Simulation summary

We ran HSE06 on LuAuAg [I4mm, no. 107] and found that its second-order elastic constant C13 is 67.13 GPa, its second-order elastic constant C33 is 182.8 GPa, its second-order elastic constant C44 is 43.42 GPa, its VRH Poisson's ratio is 0.306, its isotropic aggregate V_P is 3.421 km s⁻¹ and its polycrystalline transverse sound velocity is 1.807 km s⁻¹.

When PuAl3 [Pm-3m] is calculated with r2SCAN, the electronic density of states near the Fermi level (within about 0.4 eV) is 0.912 states/eV per atom and the largest local magnetic moment (spin contribution) is 4.932 μB.

When NbTiPt6 [P4/mmm, no. 123] (on the lattice of NbCrPt6) is calculated with MVS, the electronic density of states near the Fermi level (within about 0.2 eV) is 1.115 states/eV per atom.

We ran MACE-MPA-0 (machine-learned potential) on CePt2Zn3 [P6/mmm] (-3% biaxial strain in the (0001) plane) and found that its volume per atom is 17.2 A^3/atom.